{"formula": "a shorted capacitor of wurtzite Al0.67Sc0.33N (0001) between Ti-ended TiN(111) electrodes", "case": "8 cation planes thick, ordered alloy with zigzag chains of the rarer cation, rock-salt TiN strained to fit the film, single domain, with Y in place of all the outermost cations at its top interface, polarized away from the top interface", "xc": "r²SCAN+rVV10", "remark": "not checked against measurements; the electrode is strained by up to 5.6%; carriers spilled into the film in r2SCAN+rVV10, so barriers and fields reflect a pinned band edge, not the interface", "Pz(mid-film structure) − Pz(layered hexagonal) at zero field [μC/cm²]": 118.4, "mid-film electric displacement [μC/cm²]": 126.0}
{"formula": "Ir(C2H4)2Cp adsorbed on Ir(111) precovered with 1.9 (Cp) per nm²", "case": "A = 1.61 nm²", "xc": "rev-vdW-DF2", "remark": "the layer has a lower arrangement that the search missed", "Bader charge on the adsorbate (net) [e]": -0.03, "change in work function due to adsorption [eV]": -0.04, "highest adsorbate normal-mode frequency (harmonic approximation) [cm-1]": 3155}
{"formula": "Mg on W's site in amorphous WSi2", "case": "mean over sites", "xc": "RPBE on r²SCAN geometries", "remark": "not checked against measurements; a learned potential made the glass", "E_sub with μ_Mg and μ_W set to the bulk elements [eV]": 1.19}
{"formula": "non-crystalline HfO2 on top of a single WSe2 monolayer", "case": "O atom (bonded to 1 H at 0.99 Å and 3 Hf at 2.23 to 2.52 Å; bonded to the added H; 6.7 Å into the amorphous HfO2 from the interface) at interstitial H (charge +1; 6.7 Å into the amorphous HfO2 from the interface) in a stack", "xc": "HSE06 on HSE06+D3(BJ) geometries", "remark": "one small model of the interface; includes a wider rearrangement of the stack", "ground-state intrinsic atomic orbital charge q_IAO of O [e]": -0.80}
{"formula": "bare α-Al2O3(0001)", "case": "ligand transfer O* + TiF4 → O-TiF3* + F*, which hands F to a top Al atom (originally bonded to 3 O), 1.37 nm² cell", "xc": "rev-vdW-DF2//r²SCAN+rVV10", "remark": "not checked against measurements; a higher saddle may lie on the way", "activation energy Ea, referenced to the adsorbed state [eV]": 0.08, "apparent activation barrier relative to the separated reactants [eV]": -3.89, "reverse barrier [eV]": 0.17}
{"formula": "Ce-doped tetragonal ZrO2 (P42/nmc) with 12.5% of the cation sites substituted", "case": "lattice-matched to the polar phase's (111) plane under 0% biaxial strain, own minimum-energy orientation, cation disorder from a single Zr28Ce4O64 SQS", "xc": "r²SCAN+rVV10", "average Bader charge per Zr atom [e]": 2.69}
{"formula": "otherwise bare Si(001)-(2×1) strained −3.0% in plane", "case": "reaction SiH2Cl* → SiH2* + Cl* (decomposition of an adsorbed fragment; the group's Cl moves to a surface Si atom that is three or more bonds from its site, and its Si atom bonds to a surface Si atom that is two bonds from its site) at the two atoms of one dimer (Si-SiH2Cl and Si-Cl), surface supercell of 2.22 nm²", "xc": "HSE06-D3(BJ)//r²SCAN+rVV10", "remark": "r2SCAN+rVV10 missed its lab check on barriers; a state with two lone dangling bonds may have a lower, spin-polarized form; the reference surface relaxed to a lower form", "energy barrier [eV]": 0.34, "reverse barrier [eV]": 0.79}
{"formula": "amorphous In2O3", "case": "O atom (bonded to 3 In; 3.17 Å from the defect) at interstitial H (charge +1; as a hydroxyl; nearest metals In at 2.6 Å, In at 2.7 Å, In at 3.1 Å, In at 3.3 Å and In at 3.4 Å)", "xc": "r2SCAN meta-GGA", "remark": "not checked against measurements; a learned potential made the glass; includes a lasting rearrangement of the glass; without the cell's charged background, about 0.2 eV higher per unit of positive charge; with the core hole its sign may differ", "initial-state O 1s core-level binding energy shift relative to the O average in the defect-free film [eV]": -0.29, "initial-state O 1s core-level binding energy shift relative to the same atom in the defect-free structure [eV]": -0.33}
{"formula": "Pd diffusion along the Σ7 (21-30)[0001] symmetric tilt grain boundary in hcp Ru", "xc": "RPBE", "remark": "the same calculation in r2SCAN missed its lab check; may depend on the cell's width", "migration energy of the Pd interstitial or interstitialcy along [4-510] [eV]": 3.42}
{"formula": "layered hexagonal (held flat) Al0.67Sc0.33N with Zn on 8.33% of the cation sites and Ti on 8.33% of the cation sites", "case": "stress-free, one quasi-random Al24Sc16Ti4Zn4N48 cell", "xc": "r2SCAN meta-GGA", "remark": "not checked against measurements", "relative energy with respect to the wurtzite phase [meV per formula unit]": 53.5}
{"formula": "amorphous oxide with a metal composition of In:Ga:Zn = 1:4:1", "case": "Zn atom (neighbours O at 1.99, 2.07, 2.11 and 2.49 Å; H at 1.72 Å; nearest metal Ga at 2.93 Å; 1.72 Å from the defect) at an O vacancy holding two H (charge +2; as one H on metal and a hydroxyl; the missing O was bonded to 1 In, 1 Ga and 1 Zn; nearest metals Ga at 2.1 Å, Zn at 2.2 Å, In at 2.7 Å, Ga at 2.8 Å and Zn at 3.1 Å)", "xc": "LAK ΔSCF on r²SCAN geometries", "remark": "not checked against measurements; a learned potential made the glass; without the cell's charged background, about 0.2 eV higher per unit of positive charge", "ΔEB(Zn 2p) with respect to the pristine-film Zn average [eV]": 1.07}
{"formula": "wurtzite gallium mononitride", "case": "defect pair of a substitutional Si impurity at the Ga site and a substitutional Cd impurity at the Ga site (SiGa–CdGa), charge +1, spin 1/2, about C1 symmetry, nucleus: N with 3 Ga at 1.90 to 1.93 Å and 1 Cd at 2.13 Å, 3.53 Å from the atom with the most spin", "xc": "r²SCAN on HSE06 geometries", "e²Qq/h (¹⁴N) [MHz]": 0.62, "atomic spin population (Voronoi partitioning) [electrons]": 0.073}